Q: What does r2SCAN meta-GGA give for NiCoRu₂Si₈ (C2/m, #12) ((001) in-plane biaxial strain of +2%)?
A: The volume per atom is 14.0 Å^3/atom.